HSE06 on r2SCAN geometries run on amorphous InGaZnO₄ quenched at 270 K/ps, O atom (of a hydroxyl; neighbours Ga at 1.86 Å (which has 4 O); H at 0.974 Å; 0.97 Å from the defect) at interstitial H (charge -1; as a hydroxyl; nearest metals Ga at 2.2 Å, Ga at 2.3 Å, Ga at 2.6 Å, Zn at 2.7 Å and Ga at 2.8 Å) (remark: such values missed their lab check; a learned potential made the glass; metals trap two of the electrons, and in HSE06 such forms are almost never as stable as charge +1; includes a lasting rearrangement of the glass; the sign means little, as η is near 1) finished: oxygen-17 quadrupolar coupling C_Q = -6.28 MHz, quadrupolar asymmetry parameter ηQ = 0.94